First-principles data

When LuScTa₂O₈ (Cm, monoclinic) is calculated with DFT (r2SCAN), the d_min(Lu–first shell) is 2.098 Å and the longest Lu bond length in the first coordination shell is 2.382 Å.
We ran DFT-PBEsol on M'-LuTaO₄ (P2/c, monoclinic) and found that its d_min(Lu–first shell) is 2.239 Å and its longest Lu bond length in the first coordination shell is 2.494 Å.